Dilute-limit Al incorporation in hexagonal Ta<sub>5</sub>N<sub>6</sub> in P6<sub>3</sub>/mcm, hexagonal was studied in r2SCAN (remark: it replaces Ta), where its dissolution enthalpy under solute-saturated conditions equals -0.26 eV and its change in volume on solute incorporation equals -3.9 Å³ per solute atom.